Simulation summary

[ωB97X-D3(BJ)] gaseous SiH2(vinyl)⁻, singlet, anion of: dihydrido(vinyl)silicon: E_ZPE = 1.517 eV, lowest vibrational frequency in the harmonic approximation = 183 1/cm, highest harmonic frequency = 3162 1/cm
[r2SCAN on r2SCAN+rVV10 geometries] bare Rh(111), Al atom (bonded to 2 Cl and C, and to 3 Rh of the surface) of intact adsorbed AlMeCl2, coverage 1.01 per nm²: ground-state partial charge on Al from Bader analysis = 2.24 e, Bader charge on Al in the core-hole state, including the charge of the hole = 1.76 e, change in adsorbate Bader electron population from the ground state to the core-hole state (overestimates electron transfer) = 1.25
[r2SCAN-D4/SMD//B3LYP-D4] oxidation of the Si–Ge bond in the SiGe cluster model SiH₂(OH)-Ge(GeH₃)₃ by H₂O₂ in aqueous solution, microsolvated by 3 additional H2O, c(etchant) = 1 mol/L, oxidation in multiple steps (remark: this method missed its lab check; ωB97M-V's barriers for Ge and SiGe are far above those from measured etch rates): Gibbs free energy of activation ΔG‡ at 25 °C for the greatest climb from the reactants or any previously reached minimum = 63.7 kJ/mol, log10(k_Eyring/s⁻¹) per bond at 25 °C with 1 mol/L etchant = 1.6
[rev-vdW-DF2] splitting of chemisorbed COH into adsorbed CO and a hydrogen adatom on Al-terminated θ-CuAl₂(001): stretched O-H bond length in the TS geometry (bond breaking) = 1.38 Å, magnitude of the TS imaginary frequency with the slab atoms held fixed = 1222 1/cm, q_ads(TS), net Bader charge = -2.38 e, ZPE(TS) − ZPE(reactant state) = -0.18 eV